Computed values

Compound & Space group & System & Method & Seebeck coefficient with 10¹⁸ electrons per cm³ at 300 K from the bands alone [μV/K] & Seebeck coefficient with 10¹⁸ holes per cm³ at 300 K from the bands alone [μV/K] \\
\hline
Ra3PbO & P63/mmc & temperature: 300, doping: 18 & a constant relaxation time in r2SCAN with spin-orbit coupling & -15 & 140 \\